Computed values

crystal  symmetry  case  method  remark  result
Al3Sc (scandium trialuminide)  Pm-3m  L12 structure, confined uniaxial strain perpendicular to (100), laterally clamped cell  r²SCAN  past the first instability in r2SCAN  d(Al–Al) (most elongated Al–Al bond, tensile strain ε = 33%) 3.397 Å; d(Al–Al) (most elongated Al–Al bond, tensile strain ε = 36%) 3.446 Å
V2AlC (vanadium aluminum carbide)  P6_3/mmc  MAX phase, tensile loading along [2-1-10] under uniaxial-stress conditions  r²SCAN  run without spin, though a magnetic state lies lower at the highest stress  d(Al–Al) (most elongated Al–Al bond, tensile strain ε = 12.5%) 3.245 Å; d(Al–Al) (most elongated Al–Al bond, tensile strain ε = 15%) 3.317 Å; d(Al–Al) (most elongated Al–Al bond, tensile strain ε = 17.5%) 3.389 Å